DFT results

Calculations on boron-site silicon adjacent to the boron vacancy in hexagonal boron nitride (at the measured lattice, charge -3, spin 1/2, about C1 symmetry, nucleus: N with 2 B at 1.41 to 1.45 Å and 1 Si at 1.71 Å, 1.71 Å from the atom with the most spin) with DD-PBE0 on HSE06 geometries yield an a_iso(¹⁴N) of 5.59 MHz, a dipolar hyperfine coupling T of ¹⁴N (A∥ = A_iso + 2T) of 1.87 MHz and a local spin population from Voronoi analysis of 0.033 electrons.
Calculations on aluminum-site magnesium adjacent to aluminum-site scandium in wurtzite aluminum nitride (charge 0, spin 1/2, about Cs symmetry, nucleus: N with 3 Al at 1.90 to 1.91 Å and 1 Mg at 2.21 Å, with the most spin) with HSE06 yield an a_iso(¹⁴N) of 16.7 MHz, a dipolar hyperfine coupling T of ¹⁴N (A∥ = A_iso + 2T) of 30.7 MHz, a ¹⁴N NQCC of 5.03 MHz, an asymmetry parameter of the electric-field-gradient (EFG) tensor of 0.02, a local spin population from Voronoi analysis of 0.644 electrons and a s-orbital spin population in the atom's PAW sphere of 0.014 electrons.
Calculations on C on Si's site next to Hf on Si's site in β-Si3N4 in P63/m (charge -1, spin 1/2, about Cs symmetry, nucleus: N with 1 C at 1.38 Å, 1 Si at 1.69 Å and 1 Hf at 2.03 Å, 1.38 Å from the atom with the most spin) with PBEsol on HSE06 geometries yield an a_iso(¹⁴N) of -3.71 MHz, a dipolar hyperfine coupling T of ¹⁴N (A∥ = A_iso + 2T) of 1.62 MHz, a ¹⁴N NQCC of 2.99 MHz and a local spin population from Voronoi analysis of 0.032 electrons.
With r²SCAN on HSE06 geometries, we obtain for oxygen-site nitrogen adjacent to oxygen-site nitrogen in anatase (titanium dioxide) (charge +1, spin 1/2, about Cs symmetry, nucleus: N with 1 N at 1.31 Å and 3 Ti at 2.05 to 2.23 Å, part of the defect and with the most spin) (remark: this charge is never the stable one; in a test radical the isotropic part was over 25% off the all-electron value) an a_iso(¹⁴N) of 20.3 MHz and a dipolar hyperfine coupling T of ¹⁴N (A∥ = A_iso + 2T) of 18.2 MHz.
Calculations on silicon-site manganese in sinoite (disilicon dinitride oxide) (charge +1, spin 1, about C1 symmetry, nucleus: N with 1 Mn at 1.76 Å and 2 Si at 1.76 Å, 1.76 Å from the atom with the most spin, the lower in isotropic coupling's size of 2 such) with DD-PBE0 on HSE06 geometries yield an a_iso(¹⁴N) of -4.38 MHz, a dipolar hyperfine coupling T of ¹⁴N (A∥ = A_iso + 2T) of -2.62 MHz and a local spin population from Voronoi analysis of 0.006 electrons.
Calculations on gallium-site iron adjacent to gallium-site lithium in wurtzite gallium nitride (charge 0, spin 5/2, about C1 symmetry, nucleus: N with 1 Fe at 1.85 Å, 2 Ga at 1.95 to 1.96 Å and 1 Li at 2.15 Å, 1.85 Å from the atom with the most spin) with HSE06 (remark: the ground state is unsure; may be spin-contaminated) yield an a_iso(¹⁴N) of 2.11 MHz, a dipolar hyperfine coupling T of ¹⁴N (A∥ = A_iso + 2T) of -5.12 MHz, a ¹⁴N NQCC of 3.71 MHz, an asymmetry parameter of the electric-field-gradient (EFG) tensor of 0.32, a local spin population from Voronoi analysis of -0.310 electrons and a s-orbital spin population in the atom's PAW sphere of -0.002 electrons.
With PBEsol on HSE06 geometries, we obtain for Al on La's site next to N on O's site in hexagonal La2O3 in P-3m1 (charge +2, spin 1/2, on the O site with 4 La at a mean 2.39 Å, about C1 symmetry, nucleus: N with 1 O at 1.37 Å, 1 Al at 1.94 Å and 2 La at 2.65 to 2.88 Å, part of the defect and with the most spin) an a_iso(¹⁴N) of 17.1 MHz, a dipolar hyperfine coupling T of ¹⁴N (A∥ = A_iso + 2T) of 30.0 MHz, a ¹⁴N NQCC of -5.65 MHz and a local spin population from Voronoi analysis of 0.612 electrons.
With PBEsol on HSE06 geometries, we obtain for oxygen-site nitrogen adjacent to indium-site titanium in bixbyite indium oxide in Ia-3 (charge +3, spin 1/2, on the In site with 6 O at a mean 2.19 Å, about C1 symmetry, nucleus: N with 1 O at 1.34 Å, 1 Ti at 1.97 Å and 1 In at 2.52 Å, part of the defect and with the most spin) an a_iso(¹⁴N) of 13.9 MHz, a dipolar hyperfine coupling T of ¹⁴N (A∥ = A_iso + 2T) of 27.8 MHz, a ¹⁴N NQCC of -5.11 MHz and a local spin population from Voronoi analysis of 0.568 electrons.